In experiments on AlCl3 (hexagonal), the formation enthalpy is -704.2 kJ/mol, or -1.825 eV/atom (298 K). Calculations on aluminium chloride (AlCl₃) [Cmcm] with PBE+D3(BJ) (remark: doubtful: it includes the strain energy of another functional's geometry) yield a formation energy of -1.50 eV/atom. With PBE, we obtain for TaVFe [Amm2] a formation energy of -0.22 eV/atom.